Calculated properties

1. tetragonal MoWIr4Cd2 (P4/mmm): r2SCAN meta-GGA mean density of states in a window of roughly ±0.2 eV centred on EF 0.498 states/eV per atom
2. trigonal TlRhCrO6 (P312): DFT (PBEsol) mean density of states in a window of roughly ±0.2 eV centred on EF 0.497 states/eV per atom, largest local spin magnetic moment μ_spin 0.809 μB
3. orthorhombic Sr4InSi3 (Pmm2): MACE-MPA-0 (machine-learned potential) Hill shear modulus 24.57 GPa, E_VRH 61.34 GPa, ν_VRH 0.248, longitudinal wave speed cL in a polycrystal 4.376 km s⁻¹, polycrystalline transverse sound velocity 2.532 km s⁻¹, Debye temperature (elastic) 270.0 K
4. Mg3BN3 (P63/mmc): r2SCAN meta-GGA stiffness matrix element C33 244.6 GPa, stiffness matrix element C44 30.49 GPa, ν_VRH 0.330, longitudinal wave speed cL in a polycrystal 8.320 km s⁻¹, polycrystalline transverse sound velocity 4.191 km s⁻¹, Debye temperature (elastic) 605.7 K
5. Ni2SnSb (P-6m2), +2.25% biaxial strain in the (11-20) plane, other dimensions held: DFT (PBEsol) reflectivity at 589 nm 53.75 %, refractive index at a wavelength of 589 nm 2.498, optical extinction coefficient at a wavelength of 589 nm 3.061, refractive index at a wavelength of 193 nm 1.080, optical extinction coefficient at a wavelength of 193 nm 2.128
6. tetragonal CuZnHgBS4 (I-4): PET-OMAD-S (machine-learned potential) stiffness matrix element C44 44.71 GPa, ν_VRH 0.322, longitudinal wave speed cL in a polycrystal 4.899 km s⁻¹, polycrystalline transverse sound velocity 2.510 km s⁻¹, Debye temperature (elastic) 322.9 K
7. monoclinic V3Nb7 (C2/m): SevenNet-l3i5 (machine-learned potential) K0 176 GPa
8. monoclinic Hf2PtNiSi4 (Pm), +0.75% biaxial strain in the (001) plane: DFT (PBEsol) volume per atom 14.7 Å3/atom